| compound | space group | case | theory | remark | result |
|---|---|---|---|---|---|
| gaseous RuCpCl | - | name: chloro(cyclopentadienyl)ruthenium | ωB97X-D3(BJ) | - | energy of zero-point vibrations 2.359 eV |
| AlF3(s) | R-3c | etch reaction AlF3(s) + HNMe2(g) → AlF2(NMe2)(g) + HF(g) | ωB97M-V//r2SCAN+rVV10 | only r2SCAN+rVV10 has a lab check's verdict | overall reaction energy per removed atom 4.12 eV |
| reactant complex of the gas-phase reaction Hf(N(CH3)2)3Cp + cyclo[NHSiH2NHSiH2] → Hf(cyclo[NSiH2NHSiH2])(N(CH3)2)2Cp + HN(CH3)2 | - | singlet; second reactant: a molecular model of a silazane ring of two Si; surface modeled: silicon nitride | ωB97X-D3(BJ) | a structure keeps a stray imaginary mode | S − ΣS(free reactants) at 298 K, 1 bar -224.7 J/(mol K) |
| Si | - | Ge–vacancy pair, net magnetization 0 μB (q = 0), 1 μB (q = -1), metastable geometry for q = -1 | DD-r2SCAN | the spin is unsure; a lower electronic state was found; such values missed their lab check | emission linewidth at 0 K for electron capture by the 0 charge state 0.12 eV; 0 K emission peak width (FWHM) for capture of a VBM hole by the -1 charge state 0.11 eV |
| gas-phase abstraction Ir(MeCp)(chd) + H → Ir(cyclo[CH2CHCHCHCHCH])(MeCp) + H2 | - | chd: 1,3-cyclohexadiene | r2SCAN-D4//ωB97X-D3(BJ) | the same calculation in ωB97M-V missed its lab check on activation energies | Δ‡H at 298 K (doublet PES, referenced to separated reactants) -14.8 kJ/mol |
| wz-Al0.67Sc0.33N with a cation-site Y concentration of 16.7% | - | σ = 0, single SQS configuration, Al24Sc16Y8N48 | r2SCAN+rVV10 | - | average Born dynamical charge of N transverse to the c axis -2.89 e; mean transverse (Born) effective charge Z*T of N for displacement and polarization along c -3.03 e |
| the aqueous conversion of [Zr(H3SiO4)2(OH)2(H2O)3] (pentagonal bipyramidal, singlet, ligand bound by 2 O, protonated at O ×6) to [Zr(H3SiO4)2(OH)2(H2O)2] (octahedral, singlet, ligand bound by 2 O, protonated at O ×6) | - | balanced by liquid water; ligand, in any protonation state: silicate | PBE0-D3(BJ)/SMD//B3LYP-D4 with no outer waters | not checked against measurements | Gibbs energy change under standard-state conditions at 25 °C -24.4 kJ/mol |
| 2H-MoS2 | P63/mmc | N on S's site, 2H polytype, at the measured lattice, charge 0, C3v symmetry, local vibrational mode: the 2nd highest of 3, 2-fold degenerate | PBEsol | - | vibrational frequency in the harmonic approximation 559 cm-1 |
| dissociation of adsorbed hfac into CF3C(O)CC(CF3)O* and H* on Rh(111) | - | hfac: hexafluoroacetylacetonate | optB88-vdW//rev-vdW-DF2 | not checked against measurements | ΔEr (each adsorbed species calculated separately) 0.23 eV |
| amorphous 5:1:3 indium-gallium-zinc oxide | - | Zn atom (neighbours O at 1.95, 1.98, 2.00 and 2.01 Å; H at 1.79 Å; nearest metal Ga at 2.84 Å; 1.79 Å from the defect) at interstitial H (charge 0; as H on metal; nearest metals Zn at 1.8 Å, In at 2.0 Å, In at 2.7 Å, Zn at 2.9 Å and Zn at 3.6 Å) | LAK on r2SCAN geometries | a learned potential made the glass; the structure isn't a minimum in HSE06; this form is never the stable one in HSE06 | s-like net spin within the atom's PAW radius -0.013 electrons; p-orbital spin population in the atom's PAW sphere -0.009 electrons; on-site d spin population (PAW sphere) 0.088 electrons |
| hydroxylated (101) face of α-cristobalite SiO2 with 4.9 OH nm⁻² present as single silanols | - | band of the Si-O stretch of O bonded to Hf and Si (mixed with the bend of OH bonded to Hf and Si; one mode per cell) at the reacting site after the step O-HfCl3* + N2H4 → O-HfCl2(NHNH2)* + HCl (earlier: HfCl4 binds at O-H and loses Cl as HCl), 1.6 nm² per periodic cell | r2SCAN+rVV10 | such values missed their lab check in r2SCAN+rVV10; the product may have lower forms | vibrational frequency in the harmonic approximation 1034 cm-1 |
| dipolar dissociation (DD) channel e⁻ + AlH3(CO) → H⁻ + [AlH2(CO)]⁺ + e⁻ (gas phase) | - | - | PBE0-D3(BJ)//ωB97X-D3(BJ) | not checked against measurements | thermodynamic threshold energy at 0 K 9.49 eV |
| fluorinated wurtzite ZnO(10-10), with 11.9 F per nm² | - | reaction ZnH2* → Zn vacancy + ZnH2(g) at a top Zn atom (originally bonded to 4 F and 1 O), 1.34 nm² cell | RPBE//r2SCAN+rVV10 | not checked against measurements; a state may be metastable; the surface is metastable, as it has a lower form | etch product desorption energy 1.13 eV |
| amorphous In-Ga-Zn oxide (In:Ga:Zn = 1:2:1) | - | Zn atom (neighbours O at 1.96, 1.96, 1.99 and 2.07 Å; nearest metal Ga at 3.00 Å; 4.67 Å from the defect) at an O vacancy (charge +1; the missing O was bonded to 1 In and 2 Ga; nearest metals Ga at 1.8 Å, Ga at 2.3 Å, In at 3.3 Å, In at 3.3 Å and Ga at 3.5 Å) | HSE06 on r2SCAN geometries | not checked against measurements; a learned potential made the glass; the isotropic part lacks core polarization; this form is never the stable one in HSE06 | isotropic ⁶⁷Zn hyperfine coupling constant 20.9 MHz; principal value of A(⁶⁷Zn) with the smallest magnitude 20.1 MHz; intermediate-magnitude ⁶⁷Zn A-tensor principal component 20.3 MHz; ⁶⁷Zn hyperfine tensor eigenvalue of greatest magnitude 22.2 MHz |
| free-standing (101) slab of tetragonal (P42/nmc) HfO2 with 5 cation layers | - | orientation given for a 3.6 × 3.6 × 5.2 Å bulk cell, 2×1 slab cell, adsorbate-free | r2SCAN+rVV10 | not checked against measurements | σ_surf along the 14.26 Å cell vector (tension-positive convention) 6.09 N/m; surface stress σs perpendicular to the 14.26 Å cell vector (negative if compressive) 5.32 N/m; absolute value of the shear surface stress τxy with x parallel to the 14.26 Å lattice vector 0.01 N/m |
| gas-phase reaction Zr(NMe2)4(OMe2) → Zr(NMe2)4 + Me2O | - | - | ωB97M-V//PBE0-D3(BJ) | not checked against measurements | BDE at 298 K 47.6 kJ/mol; ΔG (298 K, 1 bar) -5 kJ/mol; ΔG (500 K, 1 bar) -41 kJ/mol; ΔG (700 K, 1 bar) -75 kJ/mol |
| bixbyite In2O3 | Ia-3 | vacancy of O, net spin 0 μB at charge +2 and 1 μB at charge +1 | HSE06 | the host also self-traps holes; from an extrapolated curve; such barriers missed their lab check, and real ones can be far lower | ΔEb for hole capture, q = +1 (classical, from potential energy curves along the configuration coordinate) 1.12 eV; nonradiative hole capture barrier in the Marcus approximation, charge state +1 before capture 2.24 eV |
| gas-phase dissociative ionization e⁻ + Co(allyl)(CO)2 → Co(allyl)(CO)⁺ + CO + 2 e⁻ | - | - | PBE0-D3(BJ)//ωB97X-D3(BJ) | not checked against measurements; the double hybrid and the other functionals disagree | thermodynamic threshold energy at 0 K 8.49 eV |
| a-TiO2 with an OH site density of 4.1 sites/nm² | - | reaction [C6H6N]* + Ru(tmm)(CO)3 → [C6H6N]Ru(tmm)(CO)2* + CO (Ru(tmm)(CO)3 = tricarbonyl(trimethylenemethane)ruthenium) at a full inhibitor layer of aniline (bound by aniline + OH* → C6H6N* + H2O; 2.7 per nm²), in-plane cell area 1.46 nm² | r2SCAN+rVV10 | not checked against measurements; one patch of a glass that a learned potential made; the separated products may be too high | ΔE, separated reactants → separated products 0.28 eV |
| H atom adsorbed on the surface of a freestanding 1T-SnSe2 monolayer | - | - | rev-vdW-DF2 | depends on the cell's size; not checked against measurements | binding energy of the free neutral atom to the sheet (positive if bound) 1.99 eV |
| boron-doped GaN, hexagonal BN-like polymorph with planarity enforced, 8.33% cation-site doping | - | epitaxially strained to the (0001) plane of the wurtzite phase at 0% biaxial strain, single Ga44B4N48 SQS | r2SCAN+rVV10 | - | effective coordination number of Ga 3.2; average bond length of Ga 1.860 Å; effective coordination number of B 3.0; average bond length of B 1.481 Å; effective coordination number of N 2.7; average bond length of N 1.767 Å |
| pristine ruthenium (0001) substrate | - | surface Ru atom (bonded to H and 9 Ru; level with the adsorbate-free surface's top heavy atom; one of 2 alike) beside reacted RuCp2 (split into C10H9Ru (on Ru) and H (on Ru)), at a coverage of 0.99/nm² | r2SCAN+rVV10 | other products may be lower | Ru–H bond length 1.88 Å; minimum Ru–Ru bond length 2.57 Å; longest Ru–Ru bond length 2.75 Å |
| amorphous In-Ga-Zn oxide (In:Ga:Zn = 4:2:3) | - | O atom (bonded to 2 In and 1 Ga; 3.03 Å from the defect) at interstitial H (charge -1; as H on metal; nearest metals Zn at 1.7 Å, In at 2.0 Å, Ga at 2.5 Å, Zn at 3.0 Å and In at 3.1 Å) | LAK on r2SCAN geometries | such values missed their lab check; a learned potential made the glass; usually not the lowest form at this charge; includes a lasting rearrangement of the glass | C_Q (e²qQ/h) of ¹⁷O 4.34 MHz |
| electron-impact cracking of WO2S gas to WOS⁺ + O + 2e⁻ | - | - | r2SCAN-D4//ωB97X-D3(BJ) | not checked against measurements | thermodynamic threshold energy at 0 K 14.87 eV |